Computed values

Q: What does DFT (PBEsol) give for the band of the rock of CH3 bonded to N (the 3rd highest in wavenumber of 4 such; 2 modes per cell) at the reacting site after the step Hf-O-H* + SiH(NMe2)3 → Hf-O-SiH(NMe2)2* + HNMe2 (earlier: HfCl4 binds at O-H and loses Cl as HCl, then H2O replaces the grafted group's Cl with OH, releasing HCl (three times)) on α-cristobalite SiO2(101) with 4.9 single silanols per nm² (1.6 nm² cell) (remark: not checked against measurements; the product may have lower forms)?
A: The surface-normal component of the infrared intensity per cell is 0.2 km/mol.